{"compound": "InAlSi2S6", "space_group": "Cm, no. 8", "method": "rVV10", "average volume per atom [A^3/atom]": 21.6}
{"compound": "VFeF6", "space_group": "R-3", "system": "-2% biaxial strain in the (0001) plane", "method": "MACE-MPA-0 (machine-learned potential)", "remark": "without LO-TO splitting", "highest optical phonon frequency at Γ [cm-1]": 514}
{"compound": "Nb2ScYGe2", "space_group": "P4mm, no. 99", "method": "PET-MAD-S 1.6 (machine-learned potential)", "remark": "without LO-TO splitting", "highest optical phonon frequency at Γ [cm-1]": 237}
{"compound": "palladium diselenide (PdSe2)", "space_group": "P21/c, no. 14", "system": "+2% biaxial (001) strain at constant perpendicular cell length", "method": "r2SCAN+rVV10", "strain energy per atom [meV atom⁻¹]": 5.295, "mean in-plane stress σ∥ (positive = tensile) [GPa]": 1.932}
{"compound": "Al2InScN4", "space_group": "R-3m, no. 166", "system": "under biaxial strain of -1.2% in the (0001) plane", "method": "B3LYP", "computed direct band gap [eV]": 3.938}
{"compound": "K3TeH", "space_group": "Pm-3m, no. 221", "method": "SG4", "ΔHf [eV atom⁻¹]": -0.63}
{"compound": "B4PAsSb2", "space_group": "Pmm2, no. 25", "system": "under 6 GPa", "method": "PET-MAD-S 1.6 (machine-learned potential)", "remark": "without LO-TO splitting", "highest optical phonon frequency at Γ [cm-1]": 770}
{"compound": "ordered Cd0.25Zn0.75Se", "space_group": "P-4m2, no. 115", "system": "under biaxial strain of -0.75% in the (110) plane", "method": "CHGNet 0.3.0 (machine-learned potential)", "lowest Γ-point phonon frequency excluding acoustic modes (imaginary reported as negative) [cm-1]": 25.87}
{"compound": "K2GaF5", "space_group": "P4/mmm", "method": "PET-MAD-S 1.6 (machine-learned potential)", "arithmetic mean of the Voigt and Reuss shear moduli [GPa]": 13.63, "VRH-averaged elastic modulus E [GPa]": 35.28, "elastic constant C11 [GPa]": 46.75, "elastic constant C12 [GPa]": 4.26, "elastic constant C13 [GPa]": 16.77, "elastic constant C33 [GPa]": 122.0}
{"compound": "AgYSr2Se4", "space_group": "P2/m, no. 10", "method": "DFT-PBEsol", "bulk modulus B [GPa]": 56}
{"compound": "L12 Pt3Hf", "space_group": "Pm-3m, no. 221", "method": "SG4", "remark": "without LO-TO splitting", "highest optical phonon frequency at Γ [cm-1]": 171}
{"compound": "Ti2Si3", "space_group": "Fdd2, no. 43", "method": "DFT-r2SCAN", "volumetric mass density [g cm⁻³]": 4.254, "average nearest-neighbor distance ⟨dNN⟩ [Å]": 2.496, "lattice parameter a [Å]": 8.504, "b-axis lattice constant [Å]": 12.64, "length of lattice vector c [Å]": 5.228, "mean bond length between the Ti site and its 9 nearest neighbours [Å]": 2.687}
{"compound": "TaCuAl", "space_group": "P-62m", "method": "DFT-HSE06", "density of states within about 0.2 eV of the Fermi energy [states/eV per atom]": 0.353}
{"compound": "15R-zinc sulphide", "system": "uniaxial strain ε = -4.5% along [1-100]", "method": "PET-OMAD-S (machine-learned potential)", "strain energy per atom [meV atom⁻¹]": 11.48, "σ (uniaxial, tension positive) [GPa]": -4.042}
{"compound": "Hg4SSeTe2", "space_group": "R3m, no. 160", "method": "DFT-PBEsol", "volumetric mass density [g cm⁻³]": 7.858, "average nearest-neighbor distance ⟨dNN⟩ [Å]": 2.673, "lattice parameter a [Å]": 4.433, "length of lattice vector c [Å]": 43.53, "mean bond length between the Hg site and its 4 nearest neighbours [Å]": 2.721}
{"compound": "SnKO3", "space_group": "P4mm, no. 99", "method": "DFT-PBEsol", "density of states within about 0.2 eV of the Fermi energy [states/eV per atom]": 1.215, "elastic constant C11 [GPa]": 111.7, "elastic constant C12 [GPa]": 64.61, "elastic constant C13 [GPa]": 33.13, "elastic constant C33 [GPa]": 47.73, "elastic constant C44 [GPa]": 21.54}